PBE0-D3(BJ)//ωB97X-D3(BJ) gives gaseous SnCl4(SMe2) (name: tetrachloro(dimethyl sulfide)tin) (remark: not checked against measurements) an IP_vert of 9.81 eV, an IP_ad (cation is a complex of weakly interacting fragments) of 8.56 eV, a vertical EA of 1.17 eV, an EA_ad of 2.30 eV and a VDE (anion) of 3.19 eV.

PBE0-D3(BJ)//ωB97X-D3(BJ) gives gaseous AlCpH2 (name: (cyclopentadienyl)dihydridoaluminium) (remark: not checked against measurements) an IP_vert of 8.31 eV and a first adiabatic ionization energy of 8.12 eV.

B2GP-PLYP-D3(BJ)//ωB97X-D3(BJ) gives gaseous SiEt(NMe2)3 (name: tris(dimethylamino)(ethyl)silane) (remark: not checked against measurements) an IP_vert of 7.44 eV and a first adiabatic ionization energy of 7.11 eV.

r2SCAN-D4//ωB97X-D3(BJ) gives gaseous Si(vinyl) (name: vinylsilicon) (remark: not checked against measurements) an IP_vert of 7.22 eV, a first adiabatic ionization energy of 6.96 eV, a vertical EA of 1.24 eV, an EA_ad of 1.27 eV and a VDE (anion) of 1.31 eV.

ωB97M-V//ωB97X-D3(BJ) predicts that gaseous C6H5I (name: iodobenzene) has an IP_vert of 8.75 eV and a first adiabatic ionization energy of 8.64 eV.

B2GP-PLYP-D3(BJ)//ωB97X-D3(BJ) gives gaseous Rh(MeCp)2 (name: bis(methylcyclopentadienyl)rhodium) (remark: not checked against measurements) an IP_vert of 4.48 eV and a first adiabatic ionization energy of 4.28 eV.

ωB97M-V//ωB97X-D3(BJ) gives gaseous LuBr2 (name: lutetium dibromide) (remark: not checked against measurements) an IP_vert of 7.01 eV, a first adiabatic ionization energy of 6.89 eV, a vertical EA of 1.71 eV, an EA_ad of 1.93 eV and a VDE (anion) of 2.02 eV.

r2SCAN-D4//ωB97X-D3(BJ) predicts that gaseous WH2Cl2 (name: dichlorodihydridotungsten) (remark: not checked against measurements) has an IP_vert of 8.38 eV, a first adiabatic ionization energy of 8.11 eV, a vertical EA of 1.34 eV, an EA_ad of 1.67 eV and a VDE (anion) of 2.11 eV.

CCSD(T)//ωB97X-D3(BJ) gives gaseous SiH2Me (name: dihydrido(methyl)silicon) (remark: not checked against measurements) an IP_vert of 8.20 eV, a first adiabatic ionization energy of 7.36 eV, a vertical EA of 0.59 eV and a VDE (anion) of 1.63 eV.

CCSD(T)//ωB97X-D3(BJ) predicts that gaseous SeOF (name: fluorooxoselenium) (remark: not checked against measurements) has an IP_vert of 9.82 eV, a first adiabatic ionization energy of 9.73 eV, a vertical EA of 1.51 eV and a VDE (anion) of 1.95 eV.

ωB97M-V//ωB97X-D3(BJ) predicts that gaseous Co(CO)3(NO) (name: tricarbonyl(nitrosyl)cobalt) (remark: may be wrong, to judge by measurements; spin-contaminated) has an IP_vert of 8.25 eV.

PBE0-D3(BJ)//ωB97X-D3(BJ) gives gaseous TeMeCl (name: chloro(methyl)tellurium) (remark: not checked against measurements) an IP_vert of 8.30 eV, a first adiabatic ionization energy of 8.24 eV, a vertical EA of 0.44 eV, an EA_ad of 1.48 eV and a VDE (anion) of 2.50 eV.

PBE0-D3(BJ)//ωB97X-D3(BJ) predicts that gaseous CF3CH2OCF2CHF2 (name: 1,1,2,2-tetrafluoroethyl 2,2,2-trifluoroethyl ether) has an IP_vert of 12.17 eV and a first adiabatic ionization energy of 10.87 eV.

PBE0-D3(BJ)//ωB97X-D3(BJ) predicts that gaseous Si(O)H(OH) (name: hydrido(hydroxo)oxosilicon) (remark: not checked against measurements) has an IP_vert of 10.89 eV, a first adiabatic ionization energy of 10.39 eV, an EA_ad of 0.64 eV and a VDE (anion) of 1.68 eV.

r2SCAN-D4//ωB97X-D3(BJ) predicts that gaseous Mo(cod)(CO) (name: carbonyl(1,5-cyclooctadiene)molybdenum) (remark: not checked against measurements) has an IP_vert of 6.10 eV, a first adiabatic ionization energy of 5.81 eV, a vertical EA of 0.40 eV, an EA_ad of 1.02 eV and a VDE (anion) of 1.52 eV.

B2GP-PLYP-D3(BJ)//ωB97X-D3(BJ) gives gaseous Sn(O)H (name: hydridooxotin) (remark: not checked against measurements) an IP_vert of 9.52 eV, an adiabatic ionisation potential (AIP) for forming the rearranged cation of 4.53 eV, a vertical EA of 2.45 eV, an EA_ad of 2.53 eV and a VDE (anion) of 2.66 eV.

B2GP-PLYP-D3(BJ)//ωB97X-D3(BJ) gives gaseous SnH(NH2)3 (name: triamidohydridotin) (remark: not checked against measurements) an IP_vert of 9.04 eV and a first adiabatic ionization energy of 8.41 eV.

CCSD(T)//ωB97X-D3(BJ) predicts that gaseous SiCl(OMe) (name: chloro(methoxo)silicon) (remark: not checked against measurements) has an IP_vert of 9.80 eV, a first adiabatic ionization energy of 9.15 eV, an EA_ad of 0.41 eV and a VDE (anion) of 0.87 eV.

CCSD(T)//ωB97X-D3(BJ) gives gaseous AlBr3(OMe2) (name: tribromo(dimethyl ether)aluminium) (remark: not checked against measurements) an IP_vert of 10.11 eV, a first adiabatic ionization energy of 9.45 eV, an adiabatic electron affinity EA_ad (anion fragments into a weakly bound complex) of 0.34 eV and a vertical detachment energy (VDE) of the anion as a loosely bound fragment complex of 2.82 eV.

ωB97M-V//ωB97X-D3(BJ) gives gaseous OsF5 (name: osmium pentafluoride) (remark: not checked against measurements) an IP_vert of 12.02 eV, a first adiabatic ionization energy of 11.30 eV, a vertical EA of 3.53 eV, an EA_ad of 4.15 eV and a VDE (anion) of 5.01 eV.

PBE0-D3(BJ)//ωB97X-D3(BJ) predicts that gaseous TiCl3(NH3) (name: amminetrichlorotitanium) (remark: not checked against measurements) has an IP_vert of 7.77 eV, a first adiabatic ionization energy of 7.38 eV, a vertical EA of 0.84 eV, an EA_ad of 1.38 eV and a VDE (anion) of 1.92 eV.

r2SCAN-D4//ωB97X-D3(BJ) gives gaseous CuCl(NH2) (name: amidochlorocopper) (remark: not checked against measurements; lacks the spin-orbit correction) an IP_vert of 9.71 eV.

B2GP-PLYP-D3(BJ)//ωB97X-D3(BJ) predicts that gaseous Ta(NtBu)(NEtMe)3 (name: (tert-butylimido)tris(ethylmethylamido)tantalum (TBTEMT)) (remark: not checked against measurements) has an IP_vert of 7.35 eV and a first adiabatic ionization energy of 6.88 eV.

PBE0-D3(BJ)//ωB97X-D3(BJ) predicts that gaseous n-C3F7I (name: heptafluoro-1-iodopropane) has an IP_vert of 10.30 eV and a first adiabatic ionization energy of 9.97 eV.

r2SCAN-D4//ωB97X-D3(BJ) predicts that gaseous GeCl3(OAc) (name: (acetato)trichlorogermane) (remark: not checked against measurements) has an IP_vert of 10.28 eV, a first adiabatic ionization energy of 9.72 eV, a vertical EA of 0.40 eV, an EA_ad of 1.99 eV and a VDE (anion) of 3.57 eV.

r2SCAN-D4//ωB97X-D3(BJ) gives gaseous GeMe2F (name: fluorodimethylgermanium) (remark: not checked against measurements) an IP_vert of 8.19 eV, a first adiabatic ionization energy of 7.10 eV, a vertical EA of 0.91 eV, an EA_ad of 1.64 eV and a VDE (anion) of 2.12 eV.

ωB97M-V//ωB97X-D3(BJ) gives gaseous SbCl2(SMe) (name: dichloro(methanethiolato)antimony) (remark: not checked against measurements) an IP_vert of 9.46 eV, a first adiabatic ionization energy of 9.00 eV, a vertical EA of 0.32 eV, an EA_ad of 1.70 eV and a VDE (anion) of 3.12 eV.

ωB97M-V//ωB97X-D3(BJ) gives gaseous WBr4 (name: tungsten tetrabromide) (remark: not checked against measurements) an IP_vert of 8.19 eV, a first adiabatic ionization energy of 8.00 eV, a vertical EA of 1.92 eV, an EA_ad of 2.47 eV and a VDE (anion) of 2.98 eV.

B2GP-PLYP-D3(BJ)//ωB97X-D3(BJ) predicts that gaseous ZrCl(NMe2) (name: chloro(dimethylamido)zirconium) (remark: not checked against measurements; a ground state's spin is unsure) has an IP_vert of 6.39 eV, a first adiabatic ionization energy of 6.12 eV, a vertical EA of 0.73 eV and an EA_ad of 0.84 eV.

r2SCAN-D4//ωB97X-D3(BJ) gives gaseous AuF (name: gold monofluoride) (remark: not checked against measurements; includes a large, rough spin-orbit shift) an IP_vert of 10.97 eV and a first adiabatic ionization energy of 10.89 eV.

ωB97M-V//ωB97X-D3(BJ) predicts that gaseous Hf(OMe)4(NHMe2) (name: (dimethylamine)tetramethoxohafnium) (remark: not checked against measurements) has an IP_vert of 9.26 eV.

CCSD(T)//ωB97X-D3(BJ) gives gaseous MnOF2 (name: difluorooxomanganese) (remark: not checked against measurements; spin-contaminated) an IP_vert of 11.54 eV, a first adiabatic ionization energy of 11.33 eV, a vertical EA of 2.06 eV and an EA_ad of 2.93 eV.